First-principles data

We ran LDA+SOC on SnSi3 [P-6m2] and found that its density of states within about 0.2 eV of the Fermi level is 0.119 states/eV per atom.
When InB3Sb2As2 [Amm2] (-4.5% biaxial strain in the (001) plane) is calculated with HSE, the volume is 18.1 Å³/atom.
When α-GeTe [R3m] (at 0.5 GPa) is calculated with PBE0, the calculated smallest direct gap is 1.622 eV.
We ran PBE0-1/3 on LiCuIn2Se4 [I-42m] and found that its bulk modulus is 47 GPa.
We ran r²SCAN on Cd3ZnS3Te [Pm] and found that its lowest optical phonon at the zone centre (negative if imaginary) is 41.99 cm⁻¹.
When PtPd2Mg [P4/mmm] is calculated with HSE, the calculated band gap is 0.00 eV.
When InBiTa2O8 [P-1] (+1.6% biaxial strain in the (001) plane, other dimensions held) is calculated with r²SCAN, the energy relative to the unstrained cell is 6.733 meV/atom and the mean in-plane stress, positive in tension is 5.036 GPa.
We ran PET-MAD-S 1.6 (machine-learned potential) on Zr3VN2 [Amm2] and found that its formation energy is -1.25 eV/atom.
We ran DFT-LDA on CdHe2TiF6 [Fm-3m] and found that its bulk modulus is 89 GPa.
We ran r2SCAN+rVV10 on SnPb3F4Br4 [Cm] (+1.6% uniaxial strain along [010], other dimensions held) (remark: doubtful: the cells may differ in a second way, such as a distortion that only some of them made, so their differences needn't come from the stated change) and found that its energy relative to the unstrained cell is 3.810 meV/atom.
When TiFe2Co2Au [Imm2] is calculated with r²SCAN (remark: doubtful), the density of states within about 0.4 eV of the Fermi level is 0.646 states/eV per atom, the spin polarisation near the Fermi level is -42.09 %, the highest zone-centre vibration of the computed cell is 331.9 cm⁻¹, the largest spin moment on one atom is 2.795 μB and the energy of mixing from TiCo4Au and TiFe4Au in the F-43m structure is -49.99 meV/atom.
We ran HSE on Zn6HfO8 [Fm-3m] (remark: without LO-TO splitting) and found that its highest zone-center phonon frequency is 665 cm-1.
When Mg3Ga [Pm-3m] is calculated with DFT-LDA, the volume is 19.2 Å³/atom.
When InGaAl3P5 [Imm2] (+1% biaxial strain in the (001) plane) is calculated with MACE-MPA-0+D3(BJ) (machine-learned potential), the volume is 21.4 Å³/atom.
We ran rVV10 on Hf2PtS4Te2 [Cm] and found that its volume is 24.5 Å³/atom.
We ran EAM (force field) on CoPdCu [Imm2] and found that its volume is 12.7 Å³/atom.